amorphous InGaZnO4 of low density (5.53 g/cm³), In atom (neighbours O at 2.05, 2.30, 2.33 and 2.35 Å; nearest metal In at 3.22 Å; 2.09 Å from the defect) with the most spin in its sphere at an O vacancy (charge +1; the missing O was bonded to 3 In; nearest metals In at 2.1 Å, In at 2.3 Å, In at 2.4 Å, Ga at 3.6 Å and Zn at 3.7 Å) by LAK on r²SCAN geometries (remark: a learned potential made the glass; this form is never the stable one in HSE06) => integrated s spin density within the atom's PAW sphere 0.171 electrons, p-electron spin moment of the atom within its PAW sphere 0.063 electrons, net spin of d character in the atom's projector augmented-wave sphere -0.007 electrons